With HSE06 on r2SCAN geometries, we obtain for an In atom (bonded to 5 O; 3.10 Å from the defect) at interstitial H (charge -1; as H on metal; nearest metals Zn at 1.6 Å, In at 2.5 Å, Zn at 2.7 Å, Zn at 3.0 Å and In at 3.1 Å) in a-InGaZnO₄ (low density, 4.75 g/cc) (remark: such values missed their lab check, which had only other elements; a learned potential made the glass; usually not the lowest form at this charge; includes a lasting rearrangement of the glass) a quadrupole coupling C_Q of ¹¹⁵In of -158 MHz.